La2PdAs2 (P63/mmc); r²SCAN+rVV10 (remark: metallic, and in good metals electrons carry most of the heat); ratio of bulk modulus to shear modulus: 2.06; longitudinal sound velocity vL: 4.55 km s⁻¹; transverse acoustic velocity: 2.47 km s⁻¹; mean sound speed: 2.75 km s⁻¹; TD: 280 K; minimum lattice thermal conductivity: 0.62 W m-1 K-1
Pt6SnSb (P4/mmm); r²SCAN (remark: metallic, and in good metals electrons carry most of the heat); ratio of bulk modulus to shear modulus: 4.79; longitudinal sound velocity vL: 3.91 km s⁻¹; transverse acoustic velocity: 1.58 km s⁻¹; mean sound speed: 1.79 km s⁻¹; TD: 209 K; minimum lattice thermal conductivity: 0.61 W m-1 K-1
La₂WN₃ (Immm, #71); r²SCAN (remark: metallic, and in good metals electrons carry most of the heat); ratio of bulk modulus to shear modulus: 1.90; longitudinal sound velocity vL: 5.52 km s⁻¹; transverse acoustic velocity: 3.07 km s⁻¹; mean sound speed: 3.42 km s⁻¹; TD: 405 K; minimum lattice thermal conductivity: 1.0 W m-1 K-1
Mg₃Ag₄Zn₂ (C2/m, #12); r²SCAN (remark: metallic, and in good metals electrons carry most of the heat); ratio of bulk modulus to shear modulus: 3.08; longitudinal sound velocity vL: 4.05 km s⁻¹; transverse acoustic velocity: 1.93 km s⁻¹; mean sound speed: 2.17 km s⁻¹; TD: 251 K; minimum lattice thermal conductivity: 0.67 W m-1 K-1
YIrAl₄Si₂ (P4/mmm, #123); r²SCAN (remark: metallic, and in good metals electrons carry most of the heat); ratio of bulk modulus to shear modulus: 2.42; longitudinal sound velocity vL: 5.75 km s⁻¹; transverse acoustic velocity: 2.97 km s⁻¹; mean sound speed: 3.32 km s⁻¹; TD: 380 K; minimum lattice thermal conductivity: 0.96 W m-1 K-1
Al₈C₃N₄ (R3̄m, #166); r²SCAN (remark: metallic, and in good metals electrons carry most of the heat); ratio of bulk modulus to shear modulus: 1.61; longitudinal sound velocity vL: 10.4 km s⁻¹; transverse acoustic velocity: 6.08 km s⁻¹; mean sound speed: 6.75 km s⁻¹; TD: 903 K; minimum lattice thermal conductivity: 2.5 W m-1 K-1
Rh₃PtGe₄ (Pm, #6); r²SCAN (remark: metallic, and in good metals electrons carry most of the heat); ratio of bulk modulus to shear modulus: 2.27; longitudinal sound velocity vL: 5.08 km s⁻¹; transverse acoustic velocity: 2.68 km s⁻¹; mean sound speed: 2.99 km s⁻¹; TD: 358 K; minimum lattice thermal conductivity: 0.94 W m-1 K-1
La₃Rh₄Al₂ (C2/m, #12); r²SCAN (remark: metallic, and in good metals electrons carry most of the heat); ratio of bulk modulus to shear modulus: 5.33; longitudinal sound velocity vL: 3.97 km s⁻¹; transverse acoustic velocity: 1.54 km s⁻¹; mean sound speed: 1.74 km s⁻¹; TD: 187 K; minimum lattice thermal conductivity: 0.51 W m-1 K-1
La₂Zn₃Sn₃ (Pmmm, #47); r²SCAN (remark: metallic, and in good metals electrons carry most of the heat); ratio of bulk modulus to shear modulus: 2.01; longitudinal sound velocity vL: 3.63 km s⁻¹; transverse acoustic velocity: 1.99 km s⁻¹; mean sound speed: 2.22 km s⁻¹; TD: 227 K; minimum lattice thermal conductivity: 0.50 W m-1 K-1
LiCa₂IO₆ (P2₁/c, #14); r²SCAN; ratio of bulk modulus to shear modulus: 1.80; longitudinal sound velocity vL: 6.02 km s⁻¹; transverse acoustic velocity: 3.40 km s⁻¹; mean sound speed: 3.78 km s⁻¹; TD: 496 K; minimum lattice thermal conductivity: 1.4 W m-1 K-1
Sr2PdGaN (P21/m); r²SCAN (remark: metallic, and in good metals electrons carry most of the heat); ratio of bulk modulus to shear modulus: 2.77; longitudinal sound velocity vL: 3.67 km s⁻¹; transverse acoustic velocity: 1.81 km s⁻¹; mean sound speed: 2.03 km s⁻¹; TD: 213 K; minimum lattice thermal conductivity: 0.50 W m-1 K-1
Ca₂RhIrGa (Imm2, #44); r²SCAN (remark: metallic, and in good metals electrons carry most of the heat); ratio of bulk modulus to shear modulus: 2.37; longitudinal sound velocity vL: 4.47 km s⁻¹; transverse acoustic velocity: 2.32 km s⁻¹; mean sound speed: 2.60 km s⁻¹; TD: 283 K; minimum lattice thermal conductivity: 0.68 W m-1 K-1
Y6SnAs2Se3 (C2/m); r²SCAN+rVV10 (remark: metallic, and in good metals electrons carry most of the heat); ratio of bulk modulus to shear modulus: 1.55; longitudinal sound velocity vL: 4.98 km s⁻¹; transverse acoustic velocity: 2.93 km s⁻¹; mean sound speed: 3.25 km s⁻¹; TD: 331 K; minimum lattice thermal conductivity: 0.70 W m-1 K-1
Nb₅Ge₂As (I4/mcm, #140); r²SCAN (remark: metallic, and in good metals electrons carry most of the heat); ratio of bulk modulus to shear modulus: 1.84; longitudinal sound velocity vL: 6.28 km s⁻¹; transverse acoustic velocity: 3.52 km s⁻¹; mean sound speed: 3.92 km s⁻¹; TD: 457 K; minimum lattice thermal conductivity: 1.1 W m-1 K-1
CaInSn2 (P4/mmm); r²SCAN (remark: metallic, and in good metals electrons carry most of the heat); ratio of bulk modulus to shear modulus: 3.11; longitudinal sound velocity vL: 3.31 km s⁻¹; transverse acoustic velocity: 1.57 km s⁻¹; mean sound speed: 1.77 km s⁻¹; TD: 177 K; minimum lattice thermal conductivity: 0.41 W m-1 K-1
Ag₂HgSnTe₂S₂ (C2, #5); r²SCAN+rVV10; ratio of bulk modulus to shear modulus: 3.36; longitudinal sound velocity vL: 3.10 km s⁻¹; transverse acoustic velocity: 1.43 km s⁻¹; mean sound speed: 1.61 km s⁻¹; TD: 158 K; minimum lattice thermal conductivity: 0.36 W m-1 K-1
Y₂Pt₅B (Cm, #8); r²SCAN (remark: metallic, and in good metals electrons carry most of the heat); ratio of bulk modulus to shear modulus: 3.54; longitudinal sound velocity vL: 3.98 km s⁻¹; transverse acoustic velocity: 1.80 km s⁻¹; mean sound speed: 2.03 km s⁻¹; TD: 230 K; minimum lattice thermal conductivity: 0.61 W m-1 K-1
C₁₂H₂₁NO (P2₁, #4); r²SCAN+rVV10; ratio of bulk modulus to shear modulus: 1.70; longitudinal sound velocity vL: 4.12 km s⁻¹; transverse acoustic velocity: 2.37 km s⁻¹; mean sound speed: 2.63 km s⁻¹; TD: 398 K; minimum lattice thermal conductivity: 1.3 W m-1 K-1
KMnF₄ (potassium tetrafluoromanganate(III)) (P2₁/c, #14); r²SCAN+U; ratio of bulk modulus to shear modulus: 2.54; longitudinal sound velocity vL: 4.44 km s⁻¹; transverse acoustic velocity: 2.25 km s⁻¹; mean sound speed: 2.53 km s⁻¹; TD: 310 K; minimum lattice thermal conductivity: 0.85 W m-1 K-1
Ca8AuBi5 (I-4); r²SCAN+rVV10; ratio of bulk modulus to shear modulus: 1.87; longitudinal sound velocity vL: 3.30 km s⁻¹; transverse acoustic velocity: 1.85 km s⁻¹; mean sound speed: 2.06 km s⁻¹; TD: 195 K; minimum lattice thermal conductivity: 0.39 W m-1 K-1
Ti5Mn4Ga (P4/mmm); r²SCAN (remark: metallic, and in good metals electrons carry most of the heat); ratio of bulk modulus to shear modulus: 1.69; longitudinal sound velocity vL: 5.47 km s⁻¹; transverse acoustic velocity: 3.14 km s⁻¹; mean sound speed: 3.49 km s⁻¹; TD: 431 K; minimum lattice thermal conductivity: 1.1 W m-1 K-1
Ba2Ga7Si (P-4m2); r²SCAN (remark: metallic, and in good metals electrons carry most of the heat); ratio of bulk modulus to shear modulus: 1.53; longitudinal sound velocity vL: 4.19 km s⁻¹; transverse acoustic velocity: 2.48 km s⁻¹; mean sound speed: 2.75 km s⁻¹; TD: 291 K; minimum lattice thermal conductivity: 0.64 W m-1 K-1
La₂CoO₅ (P1, #1); r²SCAN+U; ratio of bulk modulus to shear modulus: 2.17; longitudinal sound velocity vL: 5.13 km s⁻¹; transverse acoustic velocity: 2.74 km s⁻¹; mean sound speed: 3.06 km s⁻¹; TD: 367 K; minimum lattice thermal conductivity: 0.96 W m-1 K-1
Zn₂TiON₂ (Cmc2₁, #36); r²SCAN; ratio of bulk modulus to shear modulus: 2.58; longitudinal sound velocity vL: 6.26 km s⁻¹; transverse acoustic velocity: 3.16 km s⁻¹; mean sound speed: 3.55 km s⁻¹; TD: 460 K; minimum lattice thermal conductivity: 1.3 W m-1 K-1